[r2SCAN meta-GGA] Ba2Mg12Ge7 in P-3: elastic tensor component C15 = 3.8 GPa
[r2SCAN+rVV10] Ba₃InO in Pm-3m: elastic tensor component C11 = 53.0 GPa, elastic tensor component C12 = 27.8 GPa, elastic tensor component C44 = 21.7 GPa
[r2SCAN meta-GGA] K3Cr11S18 in C2/m: elastic tensor component C44 = 32.8 GPa, elastic tensor component C55 = 33.0 GPa, elastic tensor component C66 = 47.6 GPa, elastic tensor component C15 = -1.5 GPa, elastic tensor component C25 = -1.1 GPa, elastic tensor component C35 = -10.0 GPa
[r2SCAN meta-GGA] ZrFeCo in Imma: elastic tensor component C11 = 230 GPa, elastic tensor component C12 = 74.7 GPa, elastic tensor component C13 = 121 GPa, elastic tensor component C22 = 259 GPa, elastic tensor component C23 = 105 GPa, elastic tensor component C33 = 226 GPa
[r2SCAN meta-GGA] Pt12Zn3Al in P4/mmm: elastic tensor component C11 = 312 GPa, elastic tensor component C12 = 201 GPa, elastic tensor component C13 = 203 GPa, elastic tensor component C33 = 310 GPa, elastic tensor component C44 = 108 GPa, elastic tensor component C66 = 106 GPa
[r2SCAN+U] CrRhTiO₆ in P4₂nm: elastic tensor component C11 = 291 GPa, elastic tensor component C12 = 220 GPa, elastic tensor component C13 = 176 GPa, elastic tensor component C33 = 420 GPa, elastic tensor component C44 = 116 GPa, elastic tensor component C66 = 229 GPa
[r2SCAN meta-GGA] ordered Zr₀.₇₅Ti₀.₂₅Sb₀.₅P₀.₅ in P3m1: elastic tensor component C11 = 185 GPa, elastic tensor component C12 = 74.4 GPa, elastic tensor component C13 = 90.3 GPa, elastic tensor component C33 = 205 GPa, elastic tensor component C44 = 112 GPa, elastic tensor component C14 = 3.4 GPa
[r2SCAN meta-GGA] rock-salt YP in Fm-3m: elastic tensor component C11 = 208 GPa, elastic tensor component C12 = 31.1 GPa, elastic tensor component C44 = 52.2 GPa
[r2SCAN+rVV10] C₇H₇CuINO₂ in P2₁/c: elastic tensor component C44 = 10.8 GPa, elastic tensor component C55 = 5.9 GPa, elastic tensor component C66 = 11.2 GPa, elastic tensor component C15 = 1.0 GPa, elastic tensor component C25 = 1.0 GPa, elastic tensor component C35 = 6.1 GPa
[r2SCAN meta-GGA] rock-salt ThS: elastic tensor component C11 = 300 GPa, elastic tensor component C12 = 35.5 GPa, elastic tensor component C44 = 13.1 GPa
[r2SCAN meta-GGA] Li2Ga2GeS6 in Fdd2: elastic tensor component C11 = 74.3 GPa, elastic tensor component C12 = 20.0 GPa, elastic tensor component C13 = 23.9 GPa, elastic tensor component C22 = 63.4 GPa, elastic tensor component C23 = 17.0 GPa, elastic tensor component C33 = 48.2 GPa
[r2SCAN meta-GGA] Y3Cu6Sn5 in Immm: elastic tensor component C44 = 60.9 GPa, elastic tensor component C55 = 62.9 GPa, elastic tensor component C66 = 51.3 GPa